DFT results

titanium molybdenum chromium boride (TiMo₂CrB₄) (Amm2), neutral point defect Vac_Mo, 24-atom simulation cell, with respect to the elemental phases by GGA-PBE → E_form 3.39 eV
Sn₂S₃Se (Pmc2₁), point defect Bi_Se, 1/4 substitution by PBE+D3(BJ) → lattice constant a 3.695 Å, b 6.426 Å, c lattice constant 12.00 Å, mean dopant–neighbour distance over the 3 closest atoms 3.073 Å, relative change in volume per atom 1.261 %
Be (P63/mmc), neutral B interstitial, 72-atom cell, from the pure elements by GGA-PBEsol (remark: doubtful) → E_form 3.57 eV
SnGeBr₂I₂ (P2/m), sheet, number of layers: 1 by HSE06@PBE → EA 3.95 eV